crystal & symmetry & system & functional & remark & ⁹³Nb quadrupolar coupling constant (CQ) [MHz] \\
\hline
monoclinic HfO2 & P21/c & Al on Hf's site next to Nb on Hf's site, charge +1, spin 1/2, about C1 symmetry, nucleus: Nb with 7 O at 1.94 to 2.27 Å, part of the defect, 4.04 Å from the atom with the most spin & r2SCAN on HSE06 geometries & not checked against measurements; a lower, rearranged state exists & -82.4 \\